Within r2SCAN, with a core hole, CaRhSi2P (I4mm) (element: Rh) is found to have a mean Rh 3d5/2 binding energy with a core hole of 307.85 eV and a range of the Rh 3d5/2 binding energies over the sites of 0.00 eV. Within r2SCAN, with a core hole, Mg2RhP (P63/mmc) (element: Rh) is found to have a mean Rh 3d5/2 binding energy with a core hole of 307.14 eV and a range of the Rh 3d5/2 binding energies over the sites of 0.00 eV.